DFT results

native-oxide model for ruthenium consisting of a disordered RuO2 layer on Ru(0001) with 3.8 OH per square nanometre, MoOCl4 adsorbed, 1.57 nm² of surface per supercell | transition-state theory on optB88-vdW//r2SCAN+rVV10 (remark: not checked against measurements; includes a rearrangement of the surface; its electronic state is in doubt; one patch of a glass that a learned potential made; with estimated vibrations) | Arrhenius activation energy for molecular desorption (250 °C): 2.06 eV | decadic logarithm of the molecular desorption rate constant in s⁻¹ at 150 °C: -6.2 | decadic logarithm of the molecular desorption rate constant in s⁻¹ at 250 °C: -1.5 | decadic logarithm of the molecular desorption rate constant in s⁻¹ at 350 °C: 1.7 | decadic logarithm of the molecular desorption rate constant in s⁻¹ at 450 °C: 4.0
amorphous Al2O3 with 7.2 OH per nm², bis(ethylcyclopentadienyl)ruthenium adsorbed on a full inhibitor layer of (dimethylamino)trimethylsilane (bound by SiMe3(NMe2) + H* → SiC3H9* + C2H7N; 2.7 per nm²), less one molecule per cell,, 1.11 nm² cell | transition-state theory on HSE06-D3(BJ)//r2SCAN+rVV10 (remark: not checked against measurements; one patch of a glass that a learned potential made; the slab has a lower form; with estimated vibrations) | Arrhenius activation energy for molecular desorption (250 °C): 0.94 eV | decadic logarithm of the molecular desorption rate constant in s⁻¹ at 150 °C: 7.0 | decadic logarithm of the molecular desorption rate constant in s⁻¹ at 250 °C: 9.2 | decadic logarithm of the molecular desorption rate constant in s⁻¹ at 350 °C: 10.6
amorphous Si2N2O surface terminated with 1.7 NH2, 3.4 OH and 3.4 NH groups per nm², PCl3 adsorbed, 1.18 nm² of surface per supercell | transition-state theory on r2SCAN+rVV10 (remark: not checked against measurements; one patch of a glass that a learned potential made; the slab has a lower form) | Arrhenius activation energy for molecular desorption (250 °C): 0.42 eV | log10 A (s⁻¹), molecular desorption, 250 °C: 16.1 | decadic logarithm of the molecular desorption rate constant in s⁻¹ at 150 °C: 11.0 | decadic logarithm of the molecular desorption rate constant in s⁻¹ at 250 °C: 12.0 | decadic logarithm of the molecular desorption rate constant in s⁻¹ at 350 °C: 12.7 | decadic logarithm of the molecular desorption rate constant in s⁻¹ at 450 °C: 13.1
amorphous HfO2 with 6.7 OH per nm², HfI4 adsorbed on a full inhibitor layer of ethanol (bound by EtOH + OH* → C2H5O* + H2O; 5.9 per nm²), 1.19 nm² cell | transition-state theory on HSE06-D3(BJ)//r2SCAN+rVV10 (remark: not checked against measurements; one patch of a glass that a learned potential made; with estimated vibrations) | Arrhenius activation energy for molecular desorption (250 °C): 0.97 eV | decadic logarithm of the molecular desorption rate constant in s⁻¹ at 150 °C: 6.3 | decadic logarithm of the molecular desorption rate constant in s⁻¹ at 250 °C: 8.5 | decadic logarithm of the molecular desorption rate constant in s⁻¹ at 350 °C: 10.0
bare copper(111), Hf(NO3)4 adsorbed, 0.88 nm² of surface per supercell | transition-state theory on rev-vdW-DF2//r2SCAN+rVV10 (remark: this method missed its lab check on desorption; the adsorbed molecule has a nearly broken bond) | Arrhenius activation energy for molecular desorption (250 °C): 0.69 eV | decadic logarithm of the molecular desorption rate constant in s⁻¹ at 150 °C: 10.1 | decadic logarithm of the molecular desorption rate constant in s⁻¹ at 250 °C: 11.7 | decadic logarithm of the molecular desorption rate constant in s⁻¹ at 350 °C: 12.8
amorphous Si3N4 with 4.3 NH2 and 4.3 NH per nm², MoCl5 adsorbed on a full inhibitor layer of benzenethiol (bound by PhSH + NH2* → C6H5S* + NH3; 3.4 per nm²), less one molecule per cell,, 1.16 nm² cell | transition-state theory on rev-vdW-DF2//r2SCAN+rVV10 (remark: not checked against measurements; one patch of a glass that a learned potential made; the slab has a lower form; with estimated vibrations) | Arrhenius activation energy for molecular desorption (400 °C): 1.07 eV | decadic logarithm of the molecular desorption rate constant in s⁻¹ at 250 °C: 8.7 | decadic logarithm of the molecular desorption rate constant in s⁻¹ at 400 °C: 11.0 | decadic logarithm of the molecular desorption rate constant in s⁻¹ at 550 °C: 12.5
clean (100) surface of TiN, tricarbonyl(cycloheptatriene)molybdenum adsorbed on a full inhibitor layer of acetic acid (bound by AcOH → C2H3O2* + ½ H2; 5.6 per nm²), 1.78 nm² of surface per supercell | transition-state theory on optB88-vdW//r2SCAN+rVV10 (remark: not checked against measurements; with estimated vibrations) | Arrhenius activation energy for molecular desorption (250 °C): 0.63 eV | decadic logarithm of the molecular desorption rate constant in s⁻¹ at 150 °C: 10.4 | decadic logarithm of the molecular desorption rate constant in s⁻¹ at 250 °C: 11.9 | decadic logarithm of the molecular desorption rate constant in s⁻¹ at 350 °C: 12.8
bare platinum(111), dicarbonyl(cyclopentadienyl)(ethyl)ruthenium adsorbed, 1.07 nm² of surface per supercell | transition-state theory on optB88-vdW//r2SCAN+rVV10 (remark: not checked against measurements; its electronic state is in doubt) | Arrhenius activation energy for molecular desorption (250 °C): 2.11 eV | decadic logarithm of the molecular desorption rate constant in s⁻¹ at 150 °C: -5.8 | decadic logarithm of the molecular desorption rate constant in s⁻¹ at 250 °C: -0.9 | decadic logarithm of the molecular desorption rate constant in s⁻¹ at 350 °C: 2.3 | decadic logarithm of the molecular desorption rate constant in s⁻¹ at 450 °C: 4.6
amorphous SiO2 with 4.1 OH/nm², Mo(CO)6 adsorbed on a full inhibitor layer of 1,3-dimethylimidazol-2-ylidene (bound by IMe + H* → C5H9N2*; 0.7 per nm²), 1.45 nm² of surface per supercell | transition-state theory on r2SCAN+rVV10 (remark: not checked against measurements; one patch of a glass that a learned potential made; the slab has a lower form; with estimated vibrations) | Arrhenius activation energy for molecular desorption (250 °C): 0.54 eV | log10 A (s⁻¹), molecular desorption, 250 °C: 16.4 | decadic logarithm of the molecular desorption rate constant in s⁻¹ at 150 °C: 9.9 | decadic logarithm of the molecular desorption rate constant in s⁻¹ at 250 °C: 11.2 | decadic logarithm of the molecular desorption rate constant in s⁻¹ at 350 °C: 12.0
bare ruthenium(0001), tricarbonyl(trimethylenemethane)ruthenium adsorbed on a full inhibitor layer of hexanethiol (bound by HexSH → C6H13S* + ½ H2; 5.7 per nm²), less one molecule per cell,, 1.57 nm² of surface per supercell | transition-state theory on optB88-vdW//r2SCAN+rVV10 (remark: not checked against measurements; with estimated vibrations) | Arrhenius activation energy for molecular desorption (250 °C): 0.68 eV | decadic logarithm of the molecular desorption rate constant in s⁻¹ at 150 °C: 9.5 | decadic logarithm of the molecular desorption rate constant in s⁻¹ at 250 °C: 11.0 | decadic logarithm of the molecular desorption rate constant in s⁻¹ at 350 °C: 12.1
bare tungsten(110), bis(cyclopentadienyl)dihydridomolybdenum adsorbed on a full inhibitor layer of aniline (bound by aniline → C6H6N* + ½ H2; 2.0 per nm²), less one molecule per cell,, 1.48 nm² of surface per supercell | transition-state theory on rev-vdW-DF2//r2SCAN+rVV10 (remark: not checked against measurements; with estimated vibrations) | Arrhenius activation energy for molecular desorption (250 °C): 4.28 eV | decadic logarithm of the molecular desorption rate constant in s⁻¹ at 150 °C: -33.1 | decadic logarithm of the molecular desorption rate constant in s⁻¹ at 250 °C: -23.3 | decadic logarithm of the molecular desorption rate constant in s⁻¹ at 350 °C: -16.7
bare C54-TiSi2(001), MoCl5 adsorbed on a full inhibitor layer of pyridine (bound by pyridine → C5H4N* + H*; 3.8 per nm²), 1.57 nm² cell | transition-state theory on optB88-vdW//r2SCAN+rVV10 (remark: not checked against measurements; the slab has a lower form; with estimated vibrations) | Arrhenius activation energy for molecular desorption (400 °C): 2.49 eV | decadic logarithm of the molecular desorption rate constant in s⁻¹ at 250 °C: -4.6 | decadic logarithm of the molecular desorption rate constant in s⁻¹ at 400 °C: 0.8 | decadic logarithm of the molecular desorption rate constant in s⁻¹ at 550 °C: 4.1